First-principles data

Crystal; Symmetry; Functional; Result
NbMo4; Fmmm; WC; volume 16 Å³ per atom
Be4Zn4S7Se; P3m1; PET-OMat-S (machine-learned potential); lowest optical phonon at the zone centre (negative if imaginary) 37.02 cm⁻¹